Computed values

| crystal | space group | case | method | remark | result |
|---|---|---|---|---|---|
| dinickel silicide | Fm-3m | (110) surface plane, 5.6 Å film | PBEsol | - | DOS within ~0.2 eV of EF 0.387 states/eV per atom |
| NaIn2 | P6/mmm | (10-11) surface, 11.1 Å film | r²SCAN | - | DOS within ~0.2 eV of EF 0.441 states/eV per atom |
| CoNiGeSi | P21 | (100) surface plane, 13.7 Å film | PBE | - | DOS within ~0.2 eV of EF 0.547 states/eV per atom |
| D022 VNi3 | - | (100) surface plane, 5.3 Å film | WC | - | DOS within ~0.2 eV of EF 1.451 states/eV per atom |
| LiMg2Ag | Fm-3m | - | WC | - | DOS within ~0.2 eV of EF 0.344 states/eV per atom; average vF 10.29 10⁵ m/s |
| rock-salt TiN | Fm-3m | - | PW91 | - | DOS within ~0.2 eV of EF 0.410 states/eV per atom; average vF 7.208 10⁵ m/s |
| Ta2NbC3 | Immm | (010) surface plane, 4.5 Å film | LDA | doubtful: the k-mesh, or the interpolation on it, may be too coarse | DOS within ~0.2 eV of EF 0.343 states/eV per atom |
| TaRuO4 | Cmmm | (100) surface plane, 12.8 Å film | PBE | - | DOS within ~0.2 eV of EF 0.657 states/eV per atom |
| In2AlNSb2 | I-4m2 | (100) surface, 8.2 Å film | r²SCAN | - | DOS within ~0.2 eV of EF 0.134 states/eV per atom |
| Pt4GeSi | C2/m | - | PBE | - | DOS within ~0.2 eV of EF 0.256 states/eV per atom |
| diyttrium carbide electride | R-3m | (11-20) surface plane, 7.1 Å film | LDA | - | DOS within ~0.2 eV of EF 0.929 states/eV per atom |
| Pd3B | Pnma | (001) surface, 9.7 Å film | PBEsol | - | DOS within ~0.2 eV of EF 0.398 states/eV per atom |
| Fe2CoNi | P4/mmm | (110) surface, 4.1 Å film | r²SCAN | doubtful: the cells may differ in a second way, such as a distortion that only some of them made, so their differences needn't come from the stated change | DOS within ~0.2 eV of EF 0.482 states/eV per atom; spin polarization near EF -37.72 % |
| Ti2SiGe | P-6m2 | (010) surface plane, 7.0 Å film | revPBE | - | DOS within ~0.2 eV of EF 1.062 states/eV per atom |
| YHg | Pm-3m | (110) surface plane, 13.0 Å film | PBEsol | doubtful | DOS within ~0.2 eV of EF 1.000 states/eV per atom |
| HgLi3 | Fm-3m | (110) surface plane, 4.6 Å film | PBE | - | DOS within ~0.2 eV of EF 0.554 states/eV per atom |
| 1T-TiSe2 | P-3m1 | sheet, 1 layer | rev-vdW-DF2 | - | DOS within ~0.2 eV of EF 0.335 states/eV per atom |
| B2 LuAu | Pm-3m | (110) surface, 15.0 Å film | AM05 | - | DOS within ~0.2 eV of EF 0.615 states/eV per atom |
| NbMoSe4 | Cm | 2D sheet, 3 layers | r2SCAN+D3(BJ)-ATM | - | DOS within ~0.2 eV of EF 0.536 states/eV per atom |
| rutile iridium dioxide | - | (100) surface plane, 6.8 Å film | PBE | - | DOS within ~0.2 eV of EF 0.823 states/eV per atom |
| AgNiAl | I4mm | (110) surface plane, 10.6 Å film | optB88-vdW | - | DOS within ~0.2 eV of EF 0.523 states/eV per atom |
| pyrite-type palladium diarsenide | - | (001) surface plane, 12.2 Å film | PBEsol | - | DOS within ~0.2 eV of EF 0.311 states/eV per atom |
| Fe3MnPtNi | P4mm | (110) surface, 3.6 Å film | LDA | - | DOS within ~0.2 eV of EF 1.216 states/eV per atom; spin polarization near EF -60.43 %; maximum local spin moment 3.669 μ_B |
| TiTa2 | P-3m1 | - | vdW-DF2 | - | DOS within ~0.2 eV of EF 1.612 states/eV per atom |